Calculated properties

ωB97M-V/SMD//B3LYP-D4 run on Al-O bond-breaking step in the wet etch of Al(OH)2(H2O)-OSi(OH)3 (cluster model of Al silicate) by aqueous H2O2 (O-O bond retained), 3 further explicit waters, etchant at 1 mol/L, a path on which the metal first binds the new group (remark: this method missed its lab check; includes the metal's uptake of water; the metal may hold too few waters; forms with a further bridge, which can be much lower, were left out) finished: reactant complex (RC) electronic energy relative to infinitely separated reactants = -80.2 kJ/mol, electronic energy ΔE of the first TS (formation of the aluminum-oxygen bond) with the isolated reactants as zero = -64.0 kJ/mol, electronic energy ΔE of intermediate 1 (bond unbroken, new ligand other than H₂O on the metal centre) with respect to the free reactants = -76.4 kJ/mol, electronic energy of the second transition state (hydrogen transfer) with respect to the isolated reactants = -38.2 kJ/mol, second-intermediate electronic energy (bond not yet cleaved, incoming non-water group coordinated to the metal, zero at infinitely separated reactants) = -73.4 kJ/mol, electronic energy of TS3 (H transfer) relative to the separated reactants = -32.0 kJ/mol
ωB97M-V/SMD//B3LYP-D4 run on the aqueous cleavage of the Si-O bond of Si(OSiH3)2Cl-OSiH3 (a cluster model of SiO2) by F⁻, 3 further explicit waters, etchant at 1 mol/L, associative path (remark: this method missed its lab check) finished: reactant complex (RC) electronic energy relative to infinitely separated reactants = -44.6 kJ/mol, electronic energy ΔE of the first TS (formation of the silicon-fluorine bond) with the isolated reactants as zero = -49.5 kJ/mol, electronic energy of INT (adduct) relative to infinitely separated reactants = -83.9 kJ/mol, ΔE_elec of the Si–O bond-breaking transition state TS2 vs. separated reactants = 7.3 kJ/mol, E_elec(PC) rel. to isolated reactants = -72.8 kJ/mol
ωB97M-V/SMD//B3LYP-D4 run on aqueous cleavage of the Si-H bond of Si(OSiH3)3-H (a cluster model of silicon's native oxide) by water (helped by HF), 3 further explicit waters, etchant at 1 mol/L, associative path (remark: this method missed its lab check) finished: reactant complex (RC) electronic energy relative to infinitely separated reactants = -29.4 kJ/mol, electronic energy change from the isolated reactants to the first TS (silicon–oxygen bond formation and 2 hydrogen transfers) = 32.0 kJ/mol, electronic energy of INT (adduct) relative to infinitely separated reactants = 16.6 kJ/mol, electronic energy of the second transition state relative to the separated reactants (Si-H breaks and 2 H transfers) = 49.0 kJ/mol, E_elec(PC) rel. to isolated reactants = -95.0 kJ/mol
ωB97M-V/SMD//B3LYP-D4 run on aqueous-phase scission of the silicon–germanium bond in SiF3-GeH3 (a molecular model for SiGe) by HF, 3 further explicit waters, etchant at 1 mol/L, associative path (remark: this method missed its lab check) finished: reactant complex (RC) electronic energy relative to infinitely separated reactants = -19.8 kJ/mol, electronic energy change from the isolated reactants to the first TS (silicon–fluorine bond formation and 2 hydrogen transfers) = -17.2 kJ/mol, electronic energy of the first intermediate (adduct) relative to the separated reactants = -50.4 kJ/mol, ΔE_elec of the Si–Ge bond-breaking transition state TS2 vs. separated reactants = 42.6 kJ/mol, electronic energy of IM2 (bond cleaved, new group attached to the centre) with respect to the isolated reactants = 34.7 kJ/mol, electronic energy of the third transition state relative to the separated reactants (Si-O forms and 2 H transfers) = 39.2 kJ/mol